compound, space group, functional, magnetic moment per atom [μB/atom]
BaMg2IrH8 (barium magnesium iridium hydride), "P-3m1, #164", r2SCAN+rVV10, 0.00